Simulation summary

Formula & Symmetry & Case & Functional & Remark & Result & expt. \\
\hline
RbKAuBr$_{4}$ & Pmmm & - & TPSS & - & electronic density of states near the Fermi level (within about 0.2 eV) 0.413 states/eV per atom & - \\
CdMoN$_{2}$ & P6$_{3}$mc & -0.5% [0001] uniaxial strain & DFT (PBEsol) & - & electronic density of states near the Fermi level (within about 0.2 eV) 0.147 states/eV per atom; strain energy 0.560 meV atom⁻¹; axial stress under uniaxial loading (tensile positive) -2.033 GPa & - \\
CoPt4Ni3 & I4/mmm & - & optPBE-vdW & - & electronic density of states near the Fermi level (within about 0.2 eV) 1.410 states/eV per atom; spin polarization ratio near the Fermi energy -56.39 %; maximum local spin moment 1.854 Bohr magnetons & - \\
CsCd$_{4}$Bi$_{3}$ & P4/mmm & +1.2% [110] uniaxial strain & DFT (PBEsol) & - & electronic density of states near the Fermi level (within about 0.2 eV) 0.216 states/eV per atom; strain energy 0.213 meV atom⁻¹; axial stress under uniaxial loading (tensile positive) 0.218 GPa & - \\
ordered CdS$_{0.5}$Te$_{0.5}$ & Amm2 & - & r2SCAN+rVV10 & - & electronic density of states near the Fermi level (within about 0.2 eV) 0.188 states/eV per atom; mean Fermi speed 5.145 10⁵ m/s & - \\
La2LuNiAl3Ge2 & Amm2 & +2% uniaxial strain along [010] & DFT (PBEsol) & - & electronic density of states near the Fermi level (within about 0.2 eV) 0.488 states/eV per atom; strain energy 1.280 meV atom⁻¹; axial stress under uniaxial loading (tensile positive) 0.999 GPa & - \\
Ta$_{2}$V$_{4}$FeIr & Pm & -0.5% [010] uniaxial strain & r2SCAN meta-GGA & - & electronic density of states near the Fermi level (within about 0.2 eV) 0.628 states/eV per atom; strain energy 0.402 meV atom⁻¹; axial stress under uniaxial loading (tensile positive) -2.064 GPa & - \\
W$_{5}$TiNi$_{2}$ & P$\bar{4}$m2 & - & r2SCAN meta-GGA & - & electronic density of states near the Fermi level (within about 0.2 eV) 1.124 states/eV per atom & - \\
MoRu2Ni & P4/mmm & +1.6% uniaxial strain along [100], other dimensions held & OFR2 & - & electronic density of states near the Fermi level (within about 0.2 eV) 0.688 states/eV per atom; mean Fermi speed 4.451 10⁵ m/s & - \\
Y3Os2Au & P4/mmm & - & DFT (PBEsol) & - & electronic density of states near the Fermi level (within about 0.2 eV) 0.449 states/eV per atom; G$_{VRH}$ 49.51 GPa; VRH-averaged elastic modulus E 130.7 GPa; elastic modulus C$_{11}$ 204.9 GPa; elastic modulus C$_{12}$ 65.60 GPa; elastic modulus C$_{13}$ 97.07 GPa & - \\
HfTa & Pm$\bar{3}$m & biaxially strained by -2.25% in the (001) plane & r2SCAN-L & - & electronic density of states near the Fermi level (within about 0.2 eV) 1.870 states/eV per atom; mean Fermi speed 4.069 10⁵ m/s; mean in-plane normal stress in the tension-positive convention -1.011 GPa & - \\
Eu$_{2}$BiSb$_{2}$ & Immm & - & PBEsol+U+SOC & - & electronic density of states near the Fermi level (within about 0.2 eV) 0.433 states/eV per atom; maximum local spin moment 6.697 Bohr magnetons; maximum absolute local orbital moment 0.038 Bohr magnetons & - \\
Mg$_{3}$Y$_{4}$Co$_{2}$ & P2/m & +0.75% [100] uniaxial strain & r2SCAN meta-GGA & - & electronic density of states near the Fermi level (within about 0.2 eV) 0.780 states/eV per atom; strain energy 0.106 meV atom⁻¹; axial stress under uniaxial loading (tensile positive) 0.253 GPa & - \\
MnCuZn$_{6}$ & P4/mmm & biaxially strained by +1% in the (001) plane & DFT (PBEsol) & - & electronic density of states near the Fermi level (within about 0.2 eV) 0.338 states/eV per atom; spin polarization ratio near the Fermi energy -23.12 %; maximum local spin moment 2.981 Bohr magnetons; strain energy 0.820 meV atom⁻¹; mean in-plane normal stress in the tension-positive convention 0.908 GPa & - \\
TiWPtSi3 & Amm2 & - & DFT-LDA & - & electronic density of states near the Fermi level (within about 0.2 eV) 0.587 states/eV per atom & - \\
Ba4PtAu & C2/m & - & BEEF-vdW & - & electronic density of states near the Fermi level (within about 0.2 eV) 0.762 states/eV per atom & - \\
Ti$_{5}$Al & Cmmm & biaxially strained by +1.6% in the (001) plane & r2SCAN meta-GGA & doubtful: the average over energy may be far from the value at the Fermi level itself, and can even change the other way & electronic density of states near the Fermi level (within about 0.2 eV) 1.185 states/eV per atom & - \\
CrTiNbN$_{3}$ & I4mm & - & r2SCAN meta-GGA & not the ground state & electronic density of states near the Fermi level (within about 0.2 eV) 0.388 states/eV per atom; spin polarization ratio near the Fermi energy 16.22 %; maximum local spin moment 2.555 Bohr magnetons & - \\
MgYCu$_{2}$ & P6$_{3}$/mmc & pressure: 5 GPa & HSE06 hybrid DFT & - & electronic density of states near the Fermi level (within about 0.2 eV) 0.551 states/eV per atom & - \\
CaPb$_{3}$ & Pm$\bar{3}$m & - & DFT-LDA & doubtful & electronic density of states near the Fermi level (within about 0.2 eV) 0.474 states/eV per atom; mean Fermi speed 4.860 10⁵ m/s & - \\
PtInPb & P4/nmm & - & rev-vdW-DF2 & - & electronic density of states near the Fermi level (within about 0.2 eV) 0.369 states/eV per atom & - \\
ordered In$_{0.5}$Ga$_{0.5}$Sb & P4/mmm & +3% [110] uniaxial strain & LDA (VWN) & - & electronic density of states near the Fermi level (within about 0.2 eV) 0.608 states/eV per atom; mean Fermi speed 8.405 10⁵ m/s & - \\
Fe$_{3}$Pt$_{2}$PdNi$_{2}$ & Pmmm & - & r2SCAN-L & - & electronic density of states near the Fermi level (within about 0.2 eV) 0.598 states/eV per atom; spin polarization ratio near the Fermi energy -50.00 %; maximum local spin moment 3.007 Bohr magnetons & - \\
Zr$_{6}$Ge$_{2}$N & P$\bar{3}$1m & - & HSE06 hybrid DFT & - & electronic density of states near the Fermi level (within about 0.2 eV) 0.559 states/eV per atom & - \\
Ir$_{8}$Ag & I4/mmm & - & HSE06 hybrid DFT & - & electronic density of states near the Fermi level (within about 0.2 eV) 0.675 states/eV per atom & - \\
NbSn & I4/mmm & - & WC & - & electronic density of states near the Fermi level (within about 0.2 eV) 0.758 states/eV per atom; mean Fermi speed 3.508 10⁵ m/s & - \\
PtAgCuAl$_{5}$ & P3m1 & - & M06-SX & - & electronic density of states near the Fermi level (within about 0.2 eV) 0.181 states/eV per atom & - \\
Mn3Si & Fm-3m & -1% uniaxial strain along [111] & DFT-LDA & - & electronic density of states near the Fermi level (within about 0.2 eV) 1.215 states/eV per atom; mean Fermi speed 1.733 10⁵ m/s; spin polarization ratio near the Fermi energy 45.44 %; maximum local spin moment 1.590 Bohr magnetons; strain energy 1.170 meV atom⁻¹; axial stress under uniaxial loading (tensile positive) -3.751 GPa & unstrained Mn3Si (D0_3, Fm-3m): ordered moment = 0.19 μB (for Mn, 4.2 K, B/D sites) \\
Ni$_{3}$Sn$_{4}$ & C2/m & - & DFT-LDA & - & electronic density of states near the Fermi level (within about 0.2 eV) 0.433 states/eV per atom & - \\
TaV$_{7}$ & I4/mmm & - & r2SCAN+SOC & - & electronic density of states near the Fermi level (within about 0.2 eV) 1.664 states/eV per atom & - \\
PdAuAg2Bi6 & P2 & - & SCAN+rVV10 & - & electronic density of states near the Fermi level (within about 0.2 eV) 0.407 states/eV per atom & - \\
Ta5Ag3 & C2/m & -0.8% biaxial strain in the (010) plane & r2SCAN meta-GGA & - & electronic density of states near the Fermi level (within about 0.2 eV) 0.802 states/eV per atom; strain energy 2.102 meV atom⁻¹; mean in-plane normal stress in the tension-positive convention -2.428 GPa & - \\